{"formula": "Ca2MnPd3As4 (calcium manganese palladium arsenide)", "sg": "P-4m2", "case": "Cd_Ca, 1 out of 8", "xc": "DFT (r2SCAN)", "electronic density of states near the Fermi level (within about 0.4 eV) [states/eV per atom]": 0.377, "electron spin polarization in an energy window around E_F [%]": 12.88, "maximum spin magnetic moment on a single atom [μ_B]": 4.077}
{"formula": "intermetallic Mg2La", "sg": "P6_3/mmc", "case": "Cd_Mg (site 1 of 2), 1 out of 24", "xc": "r2SCAN+SOC", "remark": "doubtful: it includes the strain energy of another functional's geometry", "ΔE_sub [eV]": -0.47}
{"formula": "FeKFCl2", "sg": "P4/mmm", "case": "S_F, 1 out of 6", "xc": "DFT (PBEsol)", "ΔE_sub [eV]": 3.01}
{"formula": "CsLiFeS2 (cesium lithium iron sulfide)", "sg": "Cmme", "case": "Br_S, 1 out of 12", "xc": "DFT (PBEsol)", "ΔE_sub [eV]": 0.27}
{"formula": "TiZn", "sg": "P4/mmm", "case": "(101) surface, 18.0 Å film", "xc": "DFT (r2SCAN)", "electronic density of states near the Fermi level (within about 0.2 eV) [states/eV per atom]": 1.119}
{"formula": "Sc6CrTe2 (scandium chromium telluride)", "sg": "P-62m", "xc": "DFT (LDA)", "electronic density of states near the Fermi level (within about 0.4 eV) [states/eV per atom]": 0.832}
{"formula": "Zr2HfSe2Te4", "sg": "P1", "case": "As_Te (site 1 of 4), 1 out of 16", "xc": "DFT (r2SCAN)", "remark": "doubtful: it includes the strain energy of another functional's geometry", "ΔE_sub [eV]": 0.82}
{"formula": "AgBiF5 (silver bismuth fluoride)", "sg": "C2/c", "case": "Cu_Ag, 1 out of 4", "xc": "DFT (PBEsol)", "a-axis lattice constant [angstrom]": 9.151, "lattice constant b [angstrom]": 7.560, "length of lattice vector c [angstrom]": 7.488, "average nearest-neighbor distance at the 4-coordinate dopant site [angstrom]": 1.874, "relative variation of the volume per atom [%]": -2.586}
{"formula": "InCr3VTe8 (indium chromium vanadium telluride)", "sg": "R3m", "case": "Vac_Te⁰ (next to 3 Cr), 26-site supercell", "xc": "DFT (r2SCAN)", "average nearest-neighbor outward relaxation at the defect site [angstrom]": 0.130, "maximum host-atom displacement Δr_max [angstrom]": 0.132}
{"formula": "CsYHgSe3 (cesium yttrium mercury selenide)", "sg": "Cmcm", "case": "(1 1 0) facet, 12.2-Å-thick slab", "xc": "hybrid DFT (HSE06)", "surface energy γ [J/m2]": 0.29}
{"formula": "intermetallic Ir8Co (1 0 0)", "sg": "I4/mmm", "case": "8.0-Å-thick slab", "xc": "DFT (PBEsol)", "surface energy γ [J/m2]": 3.36}
{"formula": "ordered In0.5Al0.5N", "sg": "P3m1", "case": "Al_In⁰, 36-site supercell", "xc": "DFT (r2SCAN)", "average nearest-neighbor outward relaxation at the defect site [angstrom]": -0.202, "maximum host-atom displacement Δr_max [angstrom]": 0.222}